Calculated properties

Task: estimate the HSE06 result for trigonal Hg2ZnSe3 (space group P3m1, no. 156).
Answer: volume per atom 27.3 Å³ per atom